Within r²SCAN+rVV10, CrHfCN in Cm is found to have a largest atomic spin magnetic moment of 2.380 μ_B. Ti2VC2 in C2/m was studied in PBEsol, where its formation enthalpy equals -0.7 eV atom⁻¹. Within PBEsol, La substituting for Mo in MgMoN2 in P63/mmc (1 in 8) is found to have a ΔE_sub of 5.7 eV. Within r²SCAN+D3(BJ)-ATM+SOC, an Al-for-As substitution in Ta4C2SbAs in P-6m2 (site fraction 1/4) is found to have a mean density of states in a window of roughly ±0.4 eV centred on EF of 0.371 states/eV per atom. Within r²SCAN+SOC, the (11-20) surface of Sc2SiSe in R-3m (5.7 Å film) is found to have a mean density of states in a window of roughly ±0.2 eV centred on EF of 0.766 states/eV per atom. Within optPBE-vdW, MgZn2SSe2 (11-20) in P3m1 (t_film = 8.0 Å) (remark: doubtful: it includes the strain energy of another functional's geometry) is found to have a surface energy of 0.5 J/m2. Ca2Mg2CuSe5 in Imm2 was studied in revTPSS, where its mean density of states in a window of roughly ±0.4 eV centred on EF equals 0.388 states/eV per atom. A neutral vacant Ti site in TiPd7 in Fm-3m (32-atom supercell, Ti-rich conditions) was studied in PBEsol, where its formation energy E_f equals 3.1 eV. Within EAM (force field), Ti2Mo6Al in C2/m is found to have a bulk modulus B0 of 166 GPa. Within r2SCAN, SrSbS2I (110) in P21/m (t_film = 4.2 Å) is found to have a surface energy of 0.2 J/m2. Within r2SCAN, CuSbSe (100) in Pmn21 (t_film = 9.6 Å) is found to have a work function of 4.7 eV. Au2Cu (10-10) in P-62m (t_film = 19.5 Å) was studied in vdW-DF-C09 (remark: doubtful: it includes the strain energy of another functional's geometry), where its surface energy equals 1.7 J/m2.